r²SCAN predicts that orthorhombic CaPdPt in Imma, orthorhombic has an average Ca Bader charge of 1.40 e, an average Pd Bader charge of -0.52 e and an average Pt Bader charge of -0.88 e. r²SCAN gives tetragonal La₂NiRh₄P₃ in P4̄m2, tetragonal a bulk modulus B of 161 GPa. r2SCAN+U gives orthorhombic Tm₂MoSbO₈ in Cmmm, orthorhombic an electron band mass of 4.60 m₀. r²SCAN predicts that Fe2ZrAl in Pmma has a plasma frequency ωp of 2.54 eV, an rms Fermi velocity ⟨v_F²⟩^(1/2) of 2.57 ×10⁵ m/s, a resistivity–mean free path product (ρλ) of 21.9 ×10⁻¹⁶ Ω m², a ħω_p,min of 1.34 eV, a maximum plasma frequency of 3.35 eV and a ρ0λ along the best axis of 12.9 ×10⁻¹⁶ Ω m².